{"formula": "MeSO3H adsorbed on TiN(111), with a full layer of O in the places of the next N", "case": "molecular adsorption, coverage 1.08 nm⁻²", "xc": "rev-vdW-DF2", "remark": "an idealized termination; at best metastable, as a reacted form is lower in r2SCAN+rVV10; a bond of the surface opens", "shortest interfacial O-Ti bond, adsorbate O to substrate Ti [Å]": 1.99}